First-principles data

Within transition-state theory on rev-vdW-DF2//r2SCAN+rVV10, the reaction [C2H3O2]* + WF6 → F* + [C2H3O2]WF5 at a full inhibitor layer of acetic acid (bound by AcOH + OH* → C2H3O2* + H2O; 3.4 per nm²) on amorphous SiO₂ with 4.1 OH/nm² (1.45 nm² slab cell, gas phase at 10 Pa) (remark: not checked against measurements; an unconfirmed saddle; one patch of a glass that a learned potential made; the slab has a lower form; with estimated vibrations) is found to have an Arrhenius activation energy for reaction from the adsorbed state (400 °C) of 1.39 eV, a log10 of the forward rate constant from the adsorbed state (s⁻¹) at 400 °C of 0.2, a log10 kr (reverse reaction, kr in s⁻¹) at 400 °C of -2.0 and a decadic logarithm of the reaction probability per incident molecule at 400 °C of -13.9.
The reaction [C2H3O2]* + Mo(CO)6 → [C2H3O2]Mo(CO)5* + CO at a full inhibitor layer of acetic acid (bound by AcOH + NH2* → C2H3O2* + NH3; 4.3 per nm²), less one molecule per cell, on amorphous Si₃N₄ surface with 4.3 NH₂ nm⁻² and 4.3 NH nm⁻² (1.16 nm² slab cell, gas phase at 10 Pa) was studied in transition-state theory on HSE06-D3(BJ)//r2SCAN+rVV10 (remark: not checked against measurements; its edge-sharing tetrahedra may be unusually reactive; one patch of a glass that a learned potential made; the slab has a lower form; with estimated vibrations), where its Arrhenius activation energy for reaction from the adsorbed state (250 °C) equals 1.26 eV, its log10 of the forward rate constant from the adsorbed state (s⁻¹) at 250 °C equals 0.7, its log10 kr (reverse reaction, kr in s⁻¹) at 250 °C equals 6.8 and its decadic logarithm of the reaction probability per incident molecule at 250 °C equals -10.6.